| Compound | System | Method | Remark | Initial-state part of the W 4f7/2 shift (relative to W bonded to 6 F in gaseous WF6) [eV] |
|---|---|---|---|---|
| low-cristobalite SiO2 (101) facet terminated by single silanols at 4.9/nm² | W atom (in Cl3HW; bonded to H and 3 Cl, and to 2 O of the surface) of the adsorbed product of the step O-WCl4* + AlHMe2 → O-WHCl3* + AlMe2Cl (earlier: WCl5 binds at O-H and loses Cl as HCl), at a coverage of 0.61/nm² | r²SCAN ΔSCF on r²SCAN+rVV10 geometries | not checked against measurements; the product may have lower forms; about the mean of a spin-split line; less sure for a transition metal in a compound | -3.55 |